Simulation summary

Ca<sub>3</sub>Hg<sub>2</sub>As<sub>3</sub>P (Cm, no. 8) by DFT-LDA (remark: doubtful: it includes the strain energy of another functional's geometry) → energy of mixing from Ca3Hg2As4 and Ca3Hg2P4 in the C2/m structure 7.107 meV/atom